[r²SCAN] Al0.79Zn0.21O1.395 glass (remark: a learned potential made the glass): total dielectric constant (electronic + ionic) = 9.19
[r²SCAN] amorphous Ge28Si23Se49 (remark: a learned potential made the glass): total dielectric constant (electronic + ionic) = 10.8
[r2SCAN with HSE06's shift] Ge0.35As0.35Se0.3 glass (remark: a learned potential made the glass): index of refraction at 1550 nm = 3.736
[r2SCAN+rVV10] In0.07As0.23S0.7 glass (remark: a learned potential made the glass): material density = 2.993 g cm⁻³, Young's modulus = 15.1 GPa, mean number of nearest neighbours = 2.54, average bond length = 2.319 angstrom, E_form = -0.110 eV atom⁻¹
[r2SCAN with HSE06's shift] SiBaOxNy glass (Si:Ba = 75:25, O:N = 79:21) (remark: a learned potential made the glass): calculated optical band gap (Tauc) = 5.27 eV, index of refraction at 633 nm = 1.675
[r2SCAN+rVV10] Bi0.46Ga0.4Te0.14O1.57 glass (remark: a learned potential made the glass): material density = 6.802 g cm⁻³, Young's modulus = 52.5 GPa, mean coordination of the cations = 4.75, average bond length = 2.102 angstrom, E_form = -1.54 eV atom⁻¹
[r2SCAN with HSE06's shift] Sn0.47Zn0.3Zr0.23O1.7 glass (remark: a learned potential made the glass): calculated optical band gap (Tauc) = 3.21 eV, index of refraction at 633 nm = 2.072
[r2SCAN with HSE06's shift] In0.11Ge0.27Sb0.23Se0.39 glass (remark: a learned potential made the glass): index of refraction at 1550 nm = 4.194